Simulation summary

formula  space group  theory  remark  Θ<sub>D</sub> (elastic) [K]
hafnium tin zinc nitride (HfSnZnN)  #63  PET-OMAD-S (machine-learned potential)  -  220.3
Ba-Sr-Mg compound Ba<sub>2</sub>SrMg  #123  DFT (PBEsol)  -  141.7
Ba-Ca-Ag compound Ba<sub>2</sub>Ca<sub>3</sub>Ag<sub>2</sub>  #12  DFT (PBEsol)  -  147.1
Ca2ZnNSb  P21/m  r2SCAN meta-GGA  -  340.8
lanthanum platinum nitride (La<sub>2</sub>PtN<sub>2</sub>)  #69  DFT (PBEsol)  -  317.8
hafnium nitride (Hf<sub>6</sub>N<sub>5</sub>)  #12  DFT (PBEsol)  -  445.4
potassium iridium selenide (KIrSe<sub>2</sub>)  #166  DFT (PBEsol)  -  255.5
yttrium lutetium silicide (Y<sub>3</sub>LuSi<sub>4</sub>)  #8  PET-OMat-S (machine-learned potential)  -  403.8
Pt-Pd-In compound Pt<sub>2</sub>Pd<sub>4</sub>In  #12  DFT (PBEsol)  -  281.9
Sr2NiRu3Ge4  C222  MACE-MPA-0 (machine-learned potential)  -  311.0
TlMnSbI6  P312  DFT (PBEsol)  -  102.6
Sc-Rh-Pd compound Sc<sub>2</sub>RhPd  #71  r2SCAN meta-GGA  -  290.9
Nb-Mo-Mn compound Nb<sub>6</sub>Mo<sub>5</sub>Mn  #71  DFT (PBEsol)  -  408.0
hafnium titanium silicide (HfTiSi)  #62  DFT (PBEsol)  -  385.5
La6GeTe3S2  C2/m  DFT (PBEsol)  -  252.5
Rb4AlIn3Bi4H4  P3m1  MACE-MPA-0 (machine-learned potential)  -  142.1
V-Mo compound V<sub>2</sub>Mo<sub>5</sub>  #12  DFT (PBEsol)  -  465.9
BaSrSb2O7  Amm2  MACE-MPA-0 (machine-learned potential)  -  375.5
copper gallium germanide (CuGaGe<sub>3</sub>)  #152  PET-OMat-S (machine-learned potential)  -  233.5
strontium calcium lanthanum telluride (Sr<sub>2</sub>CaLaTe<sub>4</sub>)  #10  PET-OMAD-S (machine-learned potential)  -  202.6
Fe-Rh-Pt compound Fe<sub>2</sub>Rh<sub>4</sub>Pt<sub>3</sub>  #12  MACE-MPA-0 (machine-learned potential)  not the ground state  383.6
Nb-W-Pt-Al compound NbWPtAl<sub>3</sub>  #160  r2SCAN meta-GGA  -  473.5
SnCa<sub>4</sub>GeTe<sub>6</sub>  #12  r2SCAN meta-GGA  -  243.2
Sr2CdBi2  Cmc21  MACE-MPA-0 (machine-learned potential)  -  139.7